NaLaTa2O7 in Imma, ion: O, by: vacancy, directions: 1 | a search for hops corrected in HSE06 (with a learned potential, which alone relaxed some or all structures) | V_O hopping barrier E_mig for the easiest percolating pathway at the HSE06 level: 2.91 eV
LaPaO4 in R-3m, ion: O, by: vacancy, directions: 1 | a search for hops corrected in HSE06 (with a learned potential, which alone relaxed some or all structures) | V_O hopping barrier E_mig for the easiest percolating pathway at the HSE06 level: 0.14 eV
CrBO3 in Pnma, ion: O, by: vacancy, directions: 1 | a search for hops corrected in HSE06 (with a learned potential, which alone relaxed some or all structures) (remark: here with no correction for the supercell's size) | V_O hopping barrier E_mig for the easiest percolating pathway at the HSE06 level: 1.66 eV
layered LiCrO2, ion: O, by: vacancy, directions: 1 | a search for hops corrected in HSE06 (with a learned potential, which alone relaxed some or all structures) (remark: here with no correction for the supercell's size) | V_O hopping barrier E_mig for the easiest percolating pathway at the HSE06 level: 2.09 eV
wolframite-type NiMoO4 | HSE06 (on a learned potential's structures, which DFT didn't relax again where its forces were small, with any size correction from that potential's own relaxations, and in HSE06's lattice) (remark: here with no correction for the supercell's size) | V_O hopping barrier E_mig for the easiest percolating pathway at the HSE06 level: 1.02 eV